Calculated properties

| Crystal | Space group | Method | Theoretical density [g/cm^3] | ΔE vs. competing phases [meV atom⁻¹] |
|---|---|---|---|---|
| RbNdS2 | R-3m | r2SCAN+rVV10 | 4.20 | -161 |